First-principles data

When the etch step (*Ge)(*Si)SiCl2 + HCl(g) → (*Si)SiCl3 + *GeH (HCl breaking the Si-Ge back bond; once the site has reacted with 1 Cl2; Ge in place of one of the site's Si neighbours) on Si(100)-(2×1) passivated with one Cl per dimer atom (two per dimer) (1.18 nm^2 surface supercell) is calculated with rev-vdW-DF2//r2SCAN+rVV10 (remark: not checked against measurements; includes the strain of a crowded layer), the initial-state adsorption energy E_ads (negative values indicate binding) is -0.08 eV and the reaction energy with the separated reactants as the zero of energy is -0.72 eV. When the reaction of Al(CH₃CH(CH₂)CH₃)3Cl* with ScCl₂* to give Al(CH₃CH(CH₂)CH₃)2Cl* and Sc(CH₃CH(CH₂)CH₃)Cl₂* on the Al/Sc-terminated (111) surface of Al₃Sc is calculated with RPBE//rev-vdW-DF2 (remark: this method puts whole depositions too far uphill), the Δ_rE for separately adsorbed species is -0.70 eV. When an O atom (bonded to 3 In and 1 Zn; 3.39 Å from the defect) at interstitial H (charge -1; as a hydroxyl; nearest metals In at 2.5 Å, In at 2.5 Å, In at 2.6 Å, Zn at 2.9 Å and Ga at 3.1 Å) in InGaZnO₄ (amorphous) is calculated with r2SCAN (remark: such values missed their lab check; a learned potential made the glass; metals trap two of the electrons, and in HSE06 such forms are almost never as stable as charge +1; includes a lasting rearrangement of the glass), the ¹⁷O quadrupole coupling constant (C_Q) is 4.51 MHz and the η (EFG) is 0.35. When one Ti atom filling a single Ta vacancy 0.8 Å beneath the Si-terminated (10-12) facet of TaSi₂ is calculated with RPBE on rescaled rev-vdW-DF2 geometries (remark: the same calculation in rev-vdW-DF2 missed its lab check on pure metals), the substitutional energy of Ti at the Ta site (μ_Ti and μ_Ta from the pure solids) is -0.29 eV and the energy of the impurity at this site relative to the same kind of site 4.2 Å deep (negative means more stable here) is -0.13 eV. When decohesion between adjacent (11-20) planes in silicon nitride [P6₃/m, No. 176] (β-Si₃N₄ type, cleavage through an atomic plane, leaving some of its atoms on each face, N termination on both faces) is calculated with r2SCAN (remark: this cut was chosen for its relaxed work, and a flat one may break fewer bonds), the cohesive stress at a rigid separation of 0.15 Å is 38.2 GPa, the cohesive stress at a rigid separation of 0.3 Å is 55.0 GPa, the cohesive stress at a rigid separation of 0.45 Å is 60.0 GPa, the cohesive stress at a rigid separation of 0.6 Å is 58.5 GPa, the cohesive stress at a rigid separation of 0.8 Å is 52.0 GPa and the cohesive stress at a rigid separation of 1.05 Å is 41.5 GPa. When the complex formed by Si at a substitutional site and B at a substitutional site (Si_Ge–B_Ge) in diamond-cubic germanium [Fd-3m, No. 227] (at the measured lattice, charge -1, atom: Ge with 1 Si at 2.44 Å and 3 Ge at 2.45 to 2.47 Å, 2.4 Å from the defect) is calculated with PBEsol ΔSCF on r2SCAN geometries (remark: such values missed their lab check; one k-point can split like atoms by about 0.3 eV), the Ge 2p core-level shift relative to the perfect crystal is -0.22 eV. When a surface O atom (bonded to Si, and to B of the adsorbate; 0.9 Å below the adsorbate-free surface's top heavy atom) beside reacted BF3 (split into BF2 (on O) and F (on Si)) on dehydrated amorphous SiO₂ surface exposing strained silicon atoms and bearing 1.4 free OH groups per square nanometer (coverage 0.69 × 10¹⁴ cm⁻²) is calculated with r2SCAN ΔSCF on r2SCAN+rVV10 geometries (remark: its lab check passed, but had no case like this; one small patch, and a learned potential made the glass; the surface is metastable, as it has a lower form; other products may be lower), the O 1s core-electron binding energy (CEBE) from the adsorbate-free substrate's vacuum level on a scale anchored to one measured line is 538.98 eV, the O 1s core-level shift with respect to the substrate line is 0.82 eV, the initial-state O 1s chemical shift referenced to the substrate signal is 0.44 eV and the O 1s XPS shift due to final-state effects, measured from the substrate's own peak is 0.38 eV. We ran r2SCAN on a Fe substitutional on Ti (Fe_Ti) in C54 titanium disilicide [Fddd, No. 70] (remark: not checked against measurements) and found that its relaxation volume is -6.5 Å3, its m_loc (solute) is 2.0 μB, its change in total magnetic moment due to the defect is 1.5 μB, its strain derivative of the formation energy under tensile biaxial strain in the (001) plane is 103 meV/% and its dE_f/dε (uniaxial stress ∥ [100], tensile ε > 0) is 60 meV/%. We ran optB88-vdW//rev-vdW-DF2 on C₂H₆* -> C₂H₅* + H* on δ-Ni₂Si(100) with Ni termination, in the b < a < c setting (remark: the same calculation in rev-vdW-DF2 missed its lab check) and found that its transition-state energy relative to the adsorbed reactant is 0.88 eV and its saddle-point energy with respect to the gaseous reactant is 0.47 eV. When borosilicate glass with 4 B per 15 Si and one extra Ru atom (in the 0 charge state, mean over the most stable site of each cell) is calculated with r2SCAN (remark: this method missed its lab check; the glass is a bond-switching model), the distance from Ru to its nearest neighbor is 2.12 Å. We ran rev-vdW-DF2 on the splitting of surface-bound CNH₂ into surface-bound CNH and one hydrogen adatom on the nickel/silicon-terminated (010) face of NiSi (b the shortest axis, c the longest) and found that its N-H bond length in the transition state (breaking bond) is 1.54 Å, its modulus of the imaginary harmonic frequency of the transition structure on a rigid slab is 1284 cm-1, its net Bader charge of the adsorbate at the transition state is -1.54 e and its ZPE difference between transition state and initial state is -0.23 eV. We ran ωB97M-V//ωB97X-D3(BJ) on the gas-phase dissociative ionization e⁻ + InCl2(OEt) → InCl(OEt) + Cl⁺ + 2 e⁻ (remark: not checked against measurements) and found that its thermochemical reaction threshold ΔE(0 K) is 16.73 eV. We ran HSE06 on r2SCAN geometries on a Ga atom (bonded to 4 O; 3.33 Å from the defect) at an O vacancy holding one H (charge -1; as H on metal; the missing O was bonded to 2 In and 2 Zn; nearest metals Zn at 2.0 Å, In at 2.3 Å, In at 2.4 Å, Ga at 2.5 Å and Zn at 2.6 Å) in amorphous In-Ga-Zn oxide (In:Ga:Zn = 3:1:1) (remark: such values missed their lab check; a learned potential made the glass; it may ionize in a larger cell; metals trap two of the electrons, and in HSE06 such forms are almost never as stable as charge +1) and found that its nuclear quadrupole coupling constant C_Q of ⁷¹Ga is -17.0 MHz. When a Cl atom (in Cl4Ta; bonded to Ta) of reacted TaCl5 (split into Cl4Ta (on W) and Cl (on W)) on bare W(110) (coverage 0.88 per nm²) is calculated with RPBE ΔSCF on r2SCAN+rVV10 geometries (remark: not checked against measurements; other products may be lower), the core-level shift (CLS) of Cl 2p3/2, after addition of the surface's pre-adsorption work function, with respect to the mean over the distinct Cl atoms bound to Ta in the free TaCl₅ molecule is -2.69 eV. When an Y substitutional on Al (Y_Al) in Al₇BN₈ [Cm, No. 8] (ordered alloy, Wyckoff position 4b coordinated by 4 N atoms at 1.90 Å on average, using elemental reservoirs) is calculated with HSE06 (remark: a hybrid suits this metal reservoir poorly; not checked against measurements), the formation energy ΔE_f with the Fermi level at the center of the bandgap is 1.35 eV, the most stable charge state with the Fermi level at midgap is 0.00 e, the formation energy at the VBM for charge state +3 is -1.62 eV, the formation energy at the VBM for charge state +2 is -1.08 eV, the formation energy at the VBM for charge state 0 is 1.35 eV and the formation energy at the VBM for charge state -2 is 10.29 eV. We ran r2SCAN on Si-rich a-SiN:H (13% H) containing one added Ru atom (charge state 0, averaged over cells) (remark: the glass is a bond-switching model) and found that its total spin moment at the transition state (TS) of the hop is 0 μB, its d_NN(Ru) at the migration transition state is 2.06 Å and its transition-state strain energy of the glass matrix for migration is 3.70 eV. When the removal of NH₂ from gaseous SnF₂(NH₂)₂ to leave SnF₂(NH₂) is calculated with ωB97M-V//ωB97X-D3(BJ) (remark: not checked against measurements), the energy required to break the bond at T = 0 K is 3.09 eV. When the gas-phase reaction MoOCl4 + Si(OH)(OSiH3)3 → MoO(OH)Cl3 + SiCl(OSiH3)3 (second reactant: a molecular model of a lone silanol; surface modeled: silica) is calculated with ωB97X-D3(BJ), the ΔS of reaction at 1 bar and 298 K is 17.9 J/(mol K) and the zero-point energy difference (products minus reactants) is -1.5 kJ mol⁻¹. When YPdGa₂ [Cmcm, No. 63] (structure optimized with r2SCAN, axes chosen so that b > c > a) is calculated with r2SCAN, the ballistic conductance per unit area across the (001) plane is 0.449 ×10¹⁵ S/m², the ballistic conductance per unit area across the (100) plane is 0.510 ×10¹⁵ S/m², the ballistic conductance per unit area across the (010) plane is 0.429 ×10¹⁵ S/m², the ballistic conductance per unit area across the (110) plane is 0.497 ×10¹⁵ S/m², the ballistic conductance per unit area across the (101) plane is 0.502 ×10¹⁵ S/m² and the ballistic conductance per unit area across the (011) plane is 0.472 ×10¹⁵ S/m². We ran harmonic transition-state theory on rev-vdW-DF2 on SiBr₃CH₃* dissociation to SiBr₃* and CH₃* on the silicon-terminated hexagonal MoSi₂(10-11) surface (remark: this method missed its lab check on barriers; the surface itself rearranges) and found that its log₁₀(k_−1/s⁻¹), reverse step, per site with θ = 1 for each reacting adsorbate, T = 300 °C is -6.2. We ran rev-vdW-DF2 on adsorbed SiH₃Cl on clean NiAl(110) (1.08 intact molecules per nm²) (remark: partly dissociated, with a bond stretched by over 18%; at best metastable, as a reacted form is lower in r2SCAN+rVV10) and found that its shortest Si-Ni bond length between adsorbate and surface is 2.29 Å. We ran r2SCAN+rVV10 on a substrate-free ZrO₂ film 8 cation layers thick, cut parallel to the (110) plane of the cubic Fm-3m crystal (H₂O coverage of 2 per 36 Å² on each side) (remark: not checked against measurements; the film left that phase as it relaxed, and what it became depends on the search) and found that its cation layer 1–2 spacing change vs. bulk (layer 1 at surface, avg. of both sides) is -14.8 %, its cation layer 2–3 spacing change vs. bulk (layer 1 at surface, avg. of both sides) is 16.9 %, its cation layer 3–4 spacing change vs. bulk (layer 1 at surface, avg. of both sides) is -10.2 % and its cation layer 4–5 spacing change vs. bulk (layer 1 at surface, avg. of both sides) is 14.9 %. When Al(CH₂CHCH₂)(N(CH₃)₂) surface species on Al/Ir-terminated IrAl(110) is calculated with r2SCAN+rVV10//rev-vdW-DF2 (remark: the same calculation in rev-vdW-DF2 missed its lab check), the formation energy relative to Al(s), CH₄(g), NH₃(g) and H₂(g) is 2.26 eV. We ran ωB97M-V//r2SCAN+rVV10 on iPrOH adsorbed on 4H-SiC(0001), with one OH on each top Si atom (1.02 intact molecules per nm²) (remark: not checked against measurements; an idealized termination) and found that its adsorption energy (negative if bound) is -0.58 eV. We ran r2SCAN+rVV10 on a C atom (bonded to 2 O and C, and to O of the surface) of intact adsorbed acetic acid on bare monoclinic HfO2(-111) (coverage 0.76 per nm²) (remark: at best metastable, as a reacted form is lower) and found that its shortest C–O bond is 1.33 Å, its d_max(C–O) is 1.55 Å, its length of the C–C bond is 1.51 Å, its bond length between adsorbate C and surface O is 1.40 Å and its vertical distance above the highest heavy atom of the adsorbate-free surface is 1.0 Å. We ran ωB97M-V//ωB97X-D3(BJ) on the gas-phase dissociative electron attachment e⁻ + GeH2(tBu) → GeH(tBu)⁻ + H (remark: not checked against measurements) and found that its thermochemical reaction threshold ΔE(0 K) is 1.45 eV. We ran PBEsol on Ti_Ir at the 1/2⟨110⟩ edge dislocation in iridium [Fm-3m, No. 225] (b = 1/2⟨110⟩, line direction ⟨112⟩, slip plane (111), defect spacing of 9.4 Å along the line) and found that its d_NN(Ti) at the dislocation core is 2.54 Å, its Löwdin atomic charge of Ti at the dislocation core is 0.32 e, its distance of the lowest-energy site from the dislocation core centre is 1.3 Å and its Voronoi excess volume of its most favourable core site before segregation is 5.8 %. We ran r2SCAN on a-In-Ga-O (In:Ga = 1:5) containing an F_i defect (averaged over sites, Fermi level at E_C, chemical potential from ½F₂) (remark: a learned potential made the glass; not checked against measurements) and found that its charged-state formation energy (q = -1) is -3.33 eV. When the aqueous half-reaction [Ir(NH3)2(H2O)4]⁴⁺ + e⁻ ⇌ [Ir(NH3)2(H2O)4]³⁺ is calculated with ωB97M-V/C-PCM//B3LYP-D4 with no outer waters and a literature proton hydration energy (remark: the same calculation in ωB97M-V/SMD missed its lab check), the standard half-cell reduction potential versus SHE is 4.02 V. We ran r2SCAN+rVV10//rev-vdW-DF2 on V7Al45 [C2/m] and found that its heat of formation at 298 K from harmonic phonons is -0.161 eV atom⁻¹. When the gas-phase reaction CoH(PF3)4 → CoH(PF3)3 + PF3 is calculated with PBE0-D3(BJ) (remark: the same calculation in ωB97M-V missed its lab check), the reaction enthalpy Δ_rH at T = 298 K is 197.2 kJ mol⁻¹ and the reaction entropy ΔS at T = 298 K and p = 1 bar is 205 J/(mol K). We ran RPBE-D3//r2SCAN+rVV10 on BF₃ adsorbed on the hydrogen-terminated Si₀.₅Ge₀.₅(100) surface with a (2×1) dimer reconstruction and a single H on each dimer atom (0.82 intact molecules per nm²) (remark: not checked against measurements; one random arrangement of the alloy) and found that its adsorption energy (negative if bound) is -0.15 eV.